Simulation summary

Q: What does EAM (force field) give for Fe2CoNi5 (P4/mmm)?
A: The incompressibility is 160 GPa.

Q: What does PET-OMat-S (machine-learned potential) give for NbBPb2 (R3m) (remark: doubtful: it relaxed to a cell whose proportions differ from the given one's by over 8%)?
A: The incompressibility is 22 GPa.